First-principles data

Within HSE06 hybrid DFT, a vanadium interstitial in zincblende SiGe (space group F-43m, #216) (an ordered alloy, charge 0, spin 1/2, about C3v symmetry, nucleus: Si with 4 Ge at 2.38 to 2.42 Å and 1 V at 2.53 Å, 2.53 Å from the atom with the most spin) (remark: the ground state is unsure; the isotropic part lacks core polarization) is found to have a principal ²⁹Si hyperfine value (smallest in size) of 40.8 MHz, a principal ²⁹Si hyperfine value (middle in size) of 40.8 MHz and a principal ²⁹Si hyperfine value (largest in size) of 41.7 MHz.
A surface As atom (bonded to 3 Ga, and to Ru of the adsorbate; 0.1 Å below the adsorbate-free surface's top heavy atom) beside intact adsorbed RuO4 on clean GaAs(110) surface (areal coverage of 0.74 per square nanometer) was studied in PBEsol ΔSCF on r2SCAN+rVV10 geometries (remark: its lab check passed, but had no case like this; partly dissociated, with a bond stretched by over 18%; its calibration, in a metal, may not carry over; a bond of the surface opens), where its core-level As 3d5/2 binding energy (from the vacuum level of the adsorbate-free surface, calibrated to one measured line) equals 46.21 eV.
An I atom (bonded to Si, and to Al of the surface; one of 2 alike) of intact adsorbed SiH2I2 on clean Al(111) (areal coverage of 0.91 per square nanometer) was studied in PBEsol ΔSCF on r2SCAN+rVV10 geometries (remark: its lab check passed, but had no case like this), where its core-level I 3d5/2 binding energy (from the Fermi level, calibrated to one measured line) equals 619.50 eV.
Within transition-state theory on r2SCAN+rVV10, the etch step *NiBr + *Br → NiBr2(g) (the Ni is an adatom, and takes Br from the terrace) on Ni(111) with 4.8 Br per nm² on its terrace (0.83 nm² cell) (remark: not checked against measurements; another form of the site takes a further ligand with no barrier; the products lie above the transition state) is found to have a log10 of the rate constant of crossing the barrier in s⁻¹ (25 °C) of 11.2, a log10 of the rate constant of crossing the barrier in s⁻¹ (250 °C) of 11.9 and a log10 of the rate constant of crossing the barrier in s⁻¹ (600 °C) of 12.3.
Pb(H$_{2}$O)$_{6}$²⁺ + Br⁻ = PbBr(H$_{2}$O)$_{4}$⁺ + 2 H$_{2}$O (aqueous) was studied in DLPNO-CCSD(T)/CBS//B3LYP-D4 plus ωB97M-V/SMD solvation with no outer waters (remark: the same calculation in ωB97M-V/SMD missed its lab check; the method's mean absolute error on like measurements is 9.5 log units), where its log10 of the binding constant at 25 °C equals 9.7.
Within transition-state theory on ωB97M-V//r2SCAN+rVV10 with a CCSD(T) cluster correction, the ligand transfer F* + SiCl2(CH3)2 → Cl* + SiFCl(CH3)2, which hands Cl to a top Si atom (originally bonded to 3 N and 1 F) on F/NH-terminated β-Si$_{3}$N$_{4}$(0001) (6.0 F/nm², 6.0 NH/nm²) (1.50 nm² slab cell) (remark: r2SCAN+rVV10 missed its lab check on barriers) is found to have a log10 of the rate of crossing the barrier in s⁻¹ (from the gas at 1 Torr, per free site, 150 °C) of -23.4, a log10 of the rate of crossing the barrier in s⁻¹ (from the gas at 1 Torr, per free site, 250 °C) of -18.9, a log10 of the rate of crossing the barrier in s⁻¹ (from the gas at 1 Torr, per free site, 350 °C) of -15.8, a log10 of the rate constant of crossing the barrier in s⁻¹ (from the adsorbed state, 150 °C) of -16.3, a log10 of the rate constant of crossing the barrier in s⁻¹ (from the adsorbed state, 250 °C) of -11.0 and a log10 of the rate constant of crossing the barrier in s⁻¹ (from the adsorbed state, 350 °C) of -7.4.
Within optB86b-vdW on r2SCAN geometries, $\mathrm{Ag_{i}}$ migration in Hf (space group P6$_{3}$/mmc, #194) (remark: the same calculation in r2SCAN missed its lab check) is found to have an energy of the highest saddle above the substitutional guest of 3.34 eV.
Ca on Hf's site next to W on Hf's site in monoclinic HfO2 (space group P21/c) (charge -1, spin 1/2, about C1 symmetry, nucleus: Hf with 7 O at 2.03 to 2.33 Å, 3.4 Å from the atom with the most spin) was studied in DD-PBE0 on HSE06 geometries (remark: hardly checked against measurements for such a metal; the isotropic part lacks core polarization), where its isotropic ¹⁷⁷Hf hyperfine coupling a equals 6.61 MHz and its axial ¹⁷⁷Hf hyperfine coupling b (A∥ = a + 2b) equals 0.78 MHz.
Si$_{2}$H$_{6}$ on the (321) surface of molybdenum precovered with 5.4 silicon atoms per nm² (slab cell with a surface area of 1.11 nm²) was studied in r2SCAN+rVV10//rev-vdW-DF2 (remark: the same calculation in rev-vdW-DF2 missed its lab check on clean surfaces; an adsorbate has partly split; it may split as it lands), where its adsorption energy (negative if bound) equals -3.30 eV.
Within r2SCAN meta-GGA, $\mathrm{Bi_{Ti}}$ in Ti$_{2}$N (space group P4$_{2}$/mnm, #136) (chemical potentials bounded by the elemental phases or spontaneous vacancy formation, competing compounds not considered) (remark: not checked against measurements) is found to have a solution energy (Ti-rich, Bi from bulk Bi) of 5.66 eV and a solution energy (N-rich, Bi from bulk Bi) of 3.45 eV.
V/W(110) (single adatom) was studied in RPBE (remark: the same calculation in r2SCAN+rVV10 missed its lab check on metal adatoms; functionals disagree on its spin), where its adsorption energy from the free atom (negative if bound) equals -4.502 eV.
Within rev-vdW-DF2//r2SCAN+rVV10, the etch step (*CH2)(*O)2SiF + CH3F(g) → (*CH2)(*O)SiF2 + *OCH3 (CH3F breaking the Si-O back bond; CH2 in place of one of the site's O neighbours) on single-silanol-terminated (101) surface of α-cristobalite SiO$_{2}$ with a hydroxyl density of 4.9 nm⁻² (A$_{cell}$ = 1.63 nm²) (remark: not checked against measurements) is found to have an adsorption energy before reaction (negative if bound) of -0.40 eV, a reaction energy (from the separated reactants to the product) of 0.93 eV and a reaction energy (from the separated reactants to the product, at the best site found) of 0.39 eV.
Within optB86b-vdW on r2SCAN geometries, vacancy-mediated Co diffusion in NbSi$_{2}$ (space group P6$_{2}$22, #180) (on the Nb sublattice, in a pair with one Nb vacancy) (remark: not checked against measurements; an upper bound; activation energies built on it missed their lab check) is found to have a migration barrier (along [001]) of 4.51 eV, a upper bound on the migration barrier (in all three dimensions) of 4.62 eV and a top of the highest hop in which the guest moves (above the lowest guest-vacancy pair) of 3.21 eV.
Within PBEsol on HSE06 geometries, an In dangling bond (backed by two P and one O) (charge +1; 0.9 Å into the InP from the interface; nearest its centre are In at 0.0 Å, O at 2.1 Å and P at 2.5 Å) in a stack of Al$_{2}$O$_{3}$ film on the In-terminated InP(001) substrate (remark: atoms' shifts narrowly missed their lab check; one small model of the interface; includes a wider rearrangement of the stack) is found to have an initial-state In 3d binding-energy shift caused by the defect (one atom 0.0 Å from the defect's centre) of 0.99 eV, an initial-state O 1s binding-energy shift caused by the defect (one atom 2.1 Å from the defect's centre) of 0.52 eV, an initial-state P 2p binding-energy shift caused by the defect (one atom 2.5 Å from the defect's centre) of 0.16 eV, an initial-state P 2p binding-energy shift caused by the defect (one atom 2.6 Å from the defect's centre) of 0.53 eV, an initial-state Al 2p binding-energy shift caused by the defect (one atom 3.5 Å from the defect's centre) of 0.31 eV and an initial-state In 3d binding-energy shift caused by the defect (one atom 3.6 Å from the defect's centre, the lower in value of 2 sorts there) of 0.16 eV.
An O atom (of a hydroxyl; neighbours Ga at 1.94 Å (which has 5 O), In at 2.09 Å (5 O); H at 0.987 Å; 0.99 Å from the defect) at interstitial H (charge +1; as a hydroxyl; nearest metals Ga at 2.4 Å, Ga at 2.6 Å, In at 2.6 Å, Ga at 2.8 Å and Ga at 2.9 Å) in amorphous InGaZnO_x (In/Ga/Zn molar ratio 1/4/1) (1 eV broadening applied, energy calibrant: measured ZnO peak) was studied in r2SCAN with half a core hole (remark: such values missed their lab check; a learned potential made the glass; includes a lasting rearrangement of the glass), where its onset of the O K-edge absorption (where the cross-section reaches 0.25 Mb) equals 533.05 eV, its centroid of the O K-edge absorption (over 528 to 548 eV) equals 540.59 eV, its peak energy of the O K-edge absorption (1st of 3 peaks) equals 534.2 eV, its peak energy of the O K-edge absorption (2nd of 3 peaks) equals 539.6 eV and its peak energy of the O K-edge absorption (3rd of 3 peaks) equals 542.6 eV.
An O atom (neighbours Zn at 1.95 Å (which has 4 O), Zn at 1.97 Å (4 O), Zn at 1.97 Å (4 O), Zn at 2.05 Å (6 O); 3.33 Å from the defect) at interstitial H (charge -1; as H on metal; nearest metals Zn at 1.6 Å, Zn at 1.9 Å, In at 2.2 Å, Zn at 3.0 Å and Zn at 3.1 Å) in amorphous In-Zn oxide (In:Zn = 1:3) was studied in HSE06 on r2SCAN geometries (remark: such values missed their lab check; a learned potential made the glass; usually not the lowest form at this charge), where its quadrupole coupling C_Q of ¹⁷O equals -3.16 MHz and its field-gradient asymmetry η equals 0.88.
The reaction Zr* + 4 F* + 4 C2H6(g) → Zr vacancy + Zr(C2H5)4(g) + 4 HF(g) at a top Zr atom (originally bonded to 6 F) on β-ZrF4(-111) (1.80 nm² cell) was studied in rev-vdW-DF2//r2SCAN+rVV10 (remark: r2SCAN+rVV10 missed its lab check on which materials etch), where its overall reaction energy per atom removed equals 12.11 eV.
Pt(MeCp)Me3 adsorbed on Si(111), with one Cl on each top Si atom (coverage 0.87 × 10¹⁴ cm⁻², molecular state) was studied in r2SCAN+rVV10 (remark: not checked against measurements), where its adsorption energy (negative if bound) equals -0.48 eV.
Within r2SCAN meta-GGA, $\mathrm{Ge_{C}}$ in Mo$_{2}$C (space group Pbcn, #60) is found to have a Bader charge of Ge of -0.76 e, a magnetic moment of Ge of 0 μB, a relaxation volume of 14.7 Å³, a shortest Ge-Mo distance of 2.35 Å and a shortest Ge-C distance of 3.05 Å.
A Zn atom (bonded to 4 O; 3.69 Å from the defect) at interstitial H (charge -1; as H on metal; nearest metals Zn at 1.7 Å, Ga at 1.7 Å, Zn at 2.5 Å, Zn at 2.9 Å and Zn at 3.1 Å) in amorphous InGaZnO_x (In/Ga/Zn molar ratio 1/3/6) was studied in LAK on r2SCAN geometries (remark: such values missed their lab check; a learned potential made the glass; usually not the lowest form at this charge), where its quadrupole coupling C_Q of ⁶⁷Zn equals -15.8 MHz.
the aqueous oxidation of the Si-Si bond of SiF3-SiH2CH3 (a cluster model of carbon-doped silicon) by HO2⁻ (with 3 extra water molecules treated explicitly, 1 mol L⁻¹ etchant, oxidation via a multistep mechanism) was studied in PBE0-D3(BJ)/SMD//B3LYP-D4 (remark: this method missed its lab check; another path, with a much lower barrier, may be taken instead), where its Gibbs energy barrier at 25 °C (largest rise from the reactants or any minimum reached first) equals 24.7 kJ/mol and its log10 of the Eyring rate per bond in s⁻¹ (25 °C, 1 mol/L of etchant) equals 8.5.
The etch step Br2(g) → Br (on 1 O) + Br (on 1 Ti) (Br2 breaking its Br-Br bond) on tetragonal SrTiO$_{3}$(001) (clean, TiO$_{2}$-terminated) (1.21 nm² slab cell) was studied in rev-vdW-DF2//r2SCAN+rVV10 (remark: not checked against measurements; a lower path may exist), where its activation barrier (from the adsorbed state) equals 0.28 eV, its transition-state energy (relative to the separated reactants) equals -0.43 eV and its reverse barrier equals 0.18 eV.
Within TASK on r2SCAN geometries, aluminum-doped P6₃mc GaN with 1.39% substitution on the gallium sublattice (6.1×10²⁰ dopant atoms/cm³) (neutral dopants arranged periodically, fixed undoped r2SCAN cell, without spin-orbit interaction) (remark: not checked against measurements) is found to have a band velocity relative to the undoped band's (corrected for the array's band folding, conduction band, at the level that one electron per dopant would reach) of 1, a spectral weight kept by the unfolded band (conduction band, at the level that one electron per dopant would reach) of 100 %, a share of the band on Al (conduction band, at the level that one electron per dopant would reach) of 0.1 % and a share of the band on the replaced atom before doping (conduction band, at the level that one electron per dopant would reach) of 0.5 %.
An O atom (bonded to 1 In, 1 Ga and 1 Zn at 1.87 to 2.07 Å) in amorphous InGaZnO_x (In/Ga/Zn molar ratio 5/1/3) (pristine, quenched model 5) was studied in LAK on r2SCAN geometries (remark: such values missed their lab check; a learned potential made the glass), where its quadrupole coupling C_Q of ¹⁷O equals 4.74 MHz.
Within HSE06 hybrid DFT, wurtzite ZnO co-doped with Na (16.7% of cation sites) and In (16.7% of cation sites) (cell and ions relaxed to zero stress, one Zn$_{32}$Na$_{8}$In$_{8}$O$_{48}$ SQS cell, single ferroelectric domain) (remark: not checked against measurements) is found to have a piezoelectric constant e33 of 1.30 C/m², a piezoelectric constant e31 of -0.54 C/m², a piezoelectric constant e15 of -0.41 C/m² and a piezoelectric constant e31,f of a clamped film of -1.28 C/m².
Within r2SCAN+rVV10, a gain peak (mostly the umbrella of CH3 bonded to Si; the lower in wavenumber of 2 such) in the infrared difference spectrum (after less before, reacting groups only, field normal to the surface, 20 cm-1 line width) of the step SiMe3* → SiMe2* + Me* (earlier: SiMe3(NMe2) dissociates at its bond to NMe2) on clean Ru(0001) (1.0 nm² per periodic cell) (remark: such values missed their lab check in r2SCAN+rVV10; the product may have lower forms) is found to have a harmonic wavenumber of 1230 cm-1.
The $\mathrm{B_{Al}}$–$\mathrm{Si_{Al}}$ complex in 2H-AlN (charge 0, spin 1/2, about C1 symmetry, nucleus: N with 1 B at 1.59 Å and 3 Al at 1.90 to 1.92 Å, 1.59 Å from the atom with the most spin) was studied in HSE06 hybrid DFT, where its net p spin on the atom (in its PAW sphere) equals 0.013 electrons.
the polar Pca2₁ phase of Hf$_{0.25}$Zr$_{0.75}$O$_{2}$ with 3.12 cat.% Ca and compensating vacancies on 1.56% of O sites (0 GPa, one Zr$_{24}$Hf$_{7}$CaO$_{63}$ quasirandom supercell, lowest of the unconstrained ferroelectric switching paths found, 32 formula units) was studied in r2SCAN meta-GGA (remark: not checked against measurements), where its switching barrier equals 33.9 meV per formula unit.
Within HSE06//r2SCAN+rVV10, the removal of one surface atom as TiF4(g) on fluorinated anatase TiO$_{2}$(101) with 5.2 terminal and 5.2 bridging F per nm², after replacement of 2.6 O per nm² by 2 F each (1.16 nm² slab cell) (remark: not checked against measurements; a rebuilt layer, which a real surface needn't reach; an upper bound) is found to have a removal energy (at the easiest site found, with any ligands taken from the surface) of 0.79 eV.
Within transition-state theory on r2SCAN+rVV10, one He atom in amorphous Na$_{2}$Si$_{2}$O$_{5}$ network (at one cell's bottleneck, in a ring of 4 Na, 1 Si and 5 O atoms, centred 1.21 Å from the nearest atom of the undisturbed glass, closest contact He to Na 1.92 Å) (remark: not checked against measurements; a learned potential made the glass; bonds of the glass change; uncertain by an order of magnitude or more; a real film may be far more permeable) is found to have a log10 of the permeability in mol/(m s Pa) (that cell's, dilute gas, 25 °C) of -23.0, a log10 of the permeability in mol/(m s Pa) (that cell's, dilute gas, 200 °C) of -19.2 and a log10 of the permeability in mol/(m s Pa) (that cell's, dilute gas, 400 °C) of -17.2.
Within RPBE//rev-vdW-DF2, the Ir(cod)(Cp)* → Ir(cyclo-CCHCHCHCH)(cod)* + H* step on Ir(100) (cod: 1,5-cyclooctadiene) (remark: this method puts whole depositions too far uphill; an adsorbate's ring lies on the surface, and has nearly left its metal) is found to have a reaction energy (each species adsorbed separately) of -2.67 eV.
Within HSE06 on r2SCAN geometries, a Ga atom (bonded to 4 O; 3.09 Å from the defect) at an O vacancy holding two H (charge 0; as two H on metals; the missing O was bonded to 3 In and 1 Ga; nearest metals Ga at 1.9 Å, In at 2.3 Å, In at 2.4 Å, In at 2.8 Å and Zn at 3.3 Å) in low-density amorphous InGaZnO$_{4}$ (5.53 g/cm³) (remark: such values missed their lab check; a learned potential made the glass; includes a lasting rearrangement of the glass) is found to have a quadrupole coupling C_Q of ⁷¹Ga of 25.7 MHz.